DFT results

KCoSe2 [C2/c] was studied in r2SCAN+rVV10, where its bulk elastic modulus equals 29 GPa.
Within r2SCAN, monoclinic La₂YRuO₆ [No. 14] is found to have a bulk elastic modulus of 169 GPa.
monoclinic Na₂BeO₂ [No. 14] was studied in r2SCAN, where its bulk elastic modulus equals 62 GPa.
Within PBEsol, tetragonal Pa₂SiC₂ [No. 139] is found to have a bulk elastic modulus of 175 GPa.
Ta3Fe3BiSb2 [P3m1] was studied in r2SCAN, where its bulk elastic modulus equals 182 GPa.
Within PBEsol, hexagonal CoNb₈N₉ [No. 187] is found to have a bulk elastic modulus of 301 GPa.
Within r2SCAN+rVV10, MgBe8C3N2 [I-4m2] is found to have a bulk elastic modulus of 189 GPa.
Within r2SCAN, trigonal K₂ZrCl₃F₃ [No. 147] is found to have a bulk elastic modulus of 14 GPa.
rhombohedral Ta₄Mo₂Fe₇ [No. 166] was studied in r2SCAN, where its bulk elastic modulus equals 197 GPa.
monoclinic Mn₂Fe₅GaN₈ [No. 8] was studied in r2SCAN, where its bulk elastic modulus equals 167 GPa.
tetragonal NaCa₃Mn₈Si₈ [No. 123] was studied in PBEsol, where its bulk elastic modulus equals 100 GPa.
Within r2SCAN+rVV10, tetragonal ordered CdTe₀.₅S₀.₅ [No. 122] is found to have a bulk elastic modulus of 52 GPa.
cubic Cu₃Ni₂Re₂O₁₂ [No. 201] was studied in r2SCAN+U, where its bulk elastic modulus equals 181 GPa.
Within r2SCAN+U, Cu15Fe3Sc15GaAlTiO38N [P3] is found to have a bulk elastic modulus of 149 GPa.
Within r2SCAN, rhombohedral NaPb₂O₄ [No. 166] is found to have a bulk elastic modulus of 67 GPa.
Within r2SCAN, cubic In₂Tc₂O₇ [No. 227] is found to have a bulk elastic modulus of 201 GPa.
hexagonal Pd₁₂GeSi₅ [No. 189] was studied in PBEsol, where its bulk elastic modulus equals 198 GPa.
monoclinic CaLaNiFeO₆ [No. 7] was studied in r2SCAN+U, where its bulk elastic modulus equals 165 GPa.
tetragonal CrPt [No. 123] was studied in PBEsol, where its bulk elastic modulus equals 248 GPa.
Within r2SCAN, cubic Co₂Pd₆B [No. 225] is found to have a bulk elastic modulus of 174 GPa.
Within r2SCAN, Mn2Fe3Ga [P-3m1] is found to have a bulk elastic modulus of 119 GPa.
Within r2SCAN, CdZnTe2 [P-4m2] is found to have a bulk elastic modulus of 45 GPa.
Within r2SCAN, CsGeI3 [R3m] is found to have a bulk elastic modulus of 10 GPa.
monoclinic BaCaVO(PO₄)₂ [No. 14] was studied in r2SCAN+U, where its bulk elastic modulus equals 86 GPa.